{"compound": "LiMgAgSi", "space_group": "F-43m", "system": "(311) surface", "method": "r²SCAN+rVV10", "remark": "perhaps lowered by a distortion", "surface formation energy [J/m^2]": 0.76}
{"compound": "Cs3CuZnTe2I2", "space_group": "I-4m2", "system": "(107) surface", "method": "r²SCAN", "remark": "may be polar", "surface formation energy [J/m^2]": 0.25}
{"compound": "CuAlTe2 (copper aluminum ditelluride)", "space_group": "I-42d", "system": "(102) surface", "method": "r²SCAN", "surface formation energy [J/m^2]": 0.45}
{"compound": "MnCu3", "space_group": "Pm-3m", "system": "(100) surface", "method": "r²SCAN", "surface formation energy [J/m^2]": 1.57}
{"compound": "Li2Al4NbVN8", "space_group": "P21", "system": "(10-1) surface", "method": "r²SCAN", "surface formation energy [J/m^2]": 1.79}
{"compound": "ordered Cs1.5Rb0.5Te1.5S1.5", "space_group": "P1", "system": "(010) surface", "method": "r²SCAN+rVV10", "surface formation energy [J/m^2]": 0.27}
{"compound": "AgO (silver(I,III) oxide)", "space_group": "C2/c", "system": "(31-1) surface", "method": "GGA-PBEsol", "surface formation energy [J/m^2]": 0.74}
{"compound": "MnAg3", "space_group": "Cmmm", "system": "(201) surface", "method": "r²SCAN", "surface formation energy [J/m^2]": 1.02}